First-principles data

compound; case; theory; remark; shortest W-C bond distance [Å]; maximum W–C bond length [Å]; min. W-Si bond length (to surface) [Å]; d_max(W–Si) to the surface [Å]; W(adsorbate)-Co(surface) bond distance [Å]; vertical offset Δz from the highest non-H atom of the pre-adsorption surface [Å]
pristine CoSi2(111) terminated by a complete Si–Co–Si triple layer; "W atom (in C5O5W; bonded to 5 C, and to 2 Si and Co of the surface) of reacted W(CO)6 (split into C5O5W (on Co and Si) and CO (on Co)), coverage 0.91 per nm²"; r2SCAN+rVV10; other products may be lower; 1.99; 2.06; 2.91; 2.93; 2.95; 2.3